Calculated properties

r2SCAN+rVV10 on rev-vdW-DF2 geometries run on pristine Au(111), ordered monolayer of the sulfonic acid C10H5F17O3S (R-SO3H → RSO3* + ½ H2, R = 1H,1H,2H,2H-perfluorodecyl), 1-molecule cell, 3.43 molecules/nm² (remark: this kind of calculation missed its lab check; such changes were mostly too negative; without the herringbone reconstruction) finished: ΔΦ = 1.42 eV
r2SCAN+rVV10 run on Sb_4 adsorbed on the (2×2) O(hcp)/Ru(0001) surface at 0.25 ML O coverage, minimum-energy surface-parallel geometry (remark: the slab's magnetism may be an artefact) finished: shortest Sb-Sb distance in the cluster = 3.09 Å, shortest adsorbate–Ru(surface) distance = 2.54 Å, cluster net charge from Bader analysis = 0.92 e, net spin magnetization of the cluster by Hirshfeld partitioning = 0.0 Bohr magnetons, cluster–support adhesion energy, E_adh (gas-phase cluster fixed in the adsorbed geometry as reference, positive for binding) = 11.79 eV
transition-state theory on r2SCAN+rVV10 with RPBE's prefactor run on Sb adatom on Ni(100) (remark: this method missed its lab check on barriers; the prefactor is assumed, and may be tenfold off) finished: rate per path of the adatom exchange mechanism with a surface-layer atom at 25 °C = 1.8e-11 s⁻¹, rate per path of the adatom exchange mechanism with a surface-layer atom at 100 °C = 7.9e-07 s⁻¹, rate per path of the adatom exchange mechanism with a surface-layer atom at 250 °C = 0.16 s⁻¹, rate per path of the adatom exchange mechanism with a surface-layer atom at 400 °C = 140 s⁻¹
r²SCAN run on amorphous In-Ga-Zn-O (In:Ga:Zn = 1:4:1), O atom (bonded to 1 In, 1 Ga and 2 Zn; 3.37 Å from the defect) at an O vacancy (charge +2; the missing O was bonded to 2 Ga and 1 Zn; nearest metals Ga at 1.9 Å, Zn at 2.1 Å, Ga at 2.6 Å, Ga at 3.4 Å and Ga at 3.4 Å) (remark: not checked against measurements; a learned potential made the glass; includes a lasting rearrangement of the glass; without the cell's charged background, about 0.2 eV higher per unit of positive charge; with the core hole its sign may differ) finished: initial-state contribution to the O 1s binding energy shift from the average over O atoms in the defect-free film = -0.16 eV, initial-state O 1s core-level binding energy shift relative to the same atom in the defect-free structure = 0.21 eV
GGA-PBEsol run on ZrO2 (space group P4_2/nmc), tetragonal polymorph, stretched along [110] under uniaxial stress (remark: past the first instability in r2SCAN) finished: true stress at 35% tensile strain = 86.5 GPa, true stress at 37.5% tensile strain = 89.1 GPa, true stress at 40% tensile strain = 91.1 GPa, true stress at 42.5% tensile strain = 92.4 GPa, true stress at 45% tensile strain = 93.1 GPa, true stress at 47.5% tensile strain = 93.2 GPa
HSE06-D3(BJ)//r2SCAN+rVV10 run on bare α-quartz SiO2(0001), closed by siloxane bridges, reaction WF6 → WF5* + F* (dissociative adsorption), 1.44 nm² cell (remark: not checked against measurements; another bond may react more easily; may be largely strain) finished: relative energy of the product (non-interacting reactants taken as zero) = 2.22 eV
G0W0@ωB97X-D3(BJ)//ωB97X-D3(BJ) run on gaseous Si2Cl6, name: hexachlorodisilane (HCDS) (remark: not checked against measurements) finished: binding energy of occupied level 11 counted down from the HOMO, degenerate levels counted once = 25.7 eV, binding energy of occupied level 12 counted down from the HOMO, degenerate levels counted once = 26.7 eV
ωB97M-V/SMD//B3LYP-D4 with no outer waters run on the aqueous equilibrium [VO(OH)3] + C4H6O6 ⇌ [VO(C4H4O6)(OH)(H2O)2], ligand, in any protonation state: L-tartrate (remark: not checked against measurements, and ωB97M-V/SMD's mean absolute error on binding constants is 9.3 log units) finished: log_10 K (25 °C) = -2.2, Δ_rG° at 25 °C = 12.8 kJ mol⁻¹
LAK on r2SCAN geometries run on am-In2O3, O atom (bonded to 4 In at 2.15 to 2.42 Å), pristine structure from quench run 6 (remark: such values missed their lab check; a learned potential made the glass) finished: oxygen-17 quadrupolar coupling C_Q = 3.93 MHz
ωB97M-V//ωB97X-D3(BJ) run on gas-phase protolysis MnCp2 + CH3OH → Mn(CH3O)Cp + CpH (remark: this method missed its lab check on transition metals' reaction enthalpies; a ground state's spin is unsure) finished: heat of reaction ΔH at 298 K = 46.7 kJ mol⁻¹, ΔG_rxn (100 °C, 1 bar) = 35.6 kJ mol⁻¹, ΔG_rxn (200 °C, 1 bar) = 32.9 kJ mol⁻¹, ΔG_rxn (300 °C, 1 bar) = 30.4 kJ mol⁻¹, ΔG_rxn (400 °C, 1 bar) = 28.0 kJ mol⁻¹
r²SCAN run on zinc-blende GaSb, gallium-on-antimony antisite next to hydrogen at an interstitial site, charge -1, Cs but nearly C3v symmetry, local vibrational mode: the 5th highest of 5 finished: kinetic energy fraction of the mode localized on a Ga neighbor at 1.70 Å from the defect H = 0.35, normalised kinetic energy distribution (KED) weight of the Ga atom contributing more to the mode out of 2 nearby = 0.24, fractional contribution of the defect's hydrogen atom to the kinetic energy of the mode = 0.21, fraction of the mode's kinetic energy on a nearby Ga atom (smaller contribution of 2 such atoms) = 0.12, angle between ⟨110⟩ and the displacement of the defect H atom = 10 degrees
B2GP-PLYP-D3(BJ)//ωB97X-D3(BJ) run on gas-phase dissociative ionization e⁻ + Mg(NHMe)(NEtMe) → Mg(NEtMe)⁺ (rearranged) + NHMe + 2 e⁻ (remark: not checked against measurements) finished: thermochemical reaction threshold ΔE(0 K) = 9.80 eV
r2SCAN+rVV10 run on Sb-substituted 2H-MoTe2 (P63/mmc, 2.08% of Te replaced, N_Sb = 5.4×10²⁰ cm⁻³), bulk layered host, neutral dopants in periodic supercell geometry, lattice parameters held at undoped r2SCAN+rVV10 values, site sym. 3m (remark: not checked against measurements) finished: interatomic distance from Sb averaged over its first nearest neighbors (1NN) = 2.748 Å, Sb off-centering distance = 0.06 Å, average nearest-neighbor distance of the replaced atom in the undoped crystal = 2.722 Å
HSE06 run on wurtzite AlN, calcium incorporated on the aluminum sublattice next to zirconium incorporated on the aluminum sublattice, charge +1, spin 1/2, about C1 symmetry, nucleus: Ca with 5 N at 2.16 to 2.76 Å, part of the defect, 2.19 Å from the atom with the most spin (remark: the sign means little, as η is near 1) finished: ⁴³Ca quadrupolar coupling constant C_Q = 2.97 MHz, quadrupole asymmetry parameter = 0.92
r2SCAN+rVV10 run on F-exchanged Ge(100)-(2×1):Cl (one Cl per dimer atom) with 6.3 Cl per nm² converted to F, A = 1.28 nm² per surface cell (remark: from a provisional projection) finished: mean F-Ge ICOHP for added F bonded to 1 Ge = -7.13 eV, ICOBI bond index of the F–Ge bonds, averaged over added F with Ge coordination number 1 = 0.70
ωB97M-V/SMD//B3LYP-D4 run on second transition structure for HO2⁻ oxidation of the Ge-Si bond in water, GeH2F-SiH3 cluster representing SiGe, 3 further explicit waters, etchant at 1 mol/L, multistep oxidation; at this point: Si-O forms and Ge-O breaks (remark: the vibrations don't confirm a saddle) finished: Ge–Si(leaving group) Wiberg bond index = 0.96, IAO atomic charge at the Ge centre = 0.68 e, IAO-derived partial atomic charge on the Si being displaced = 0.44 e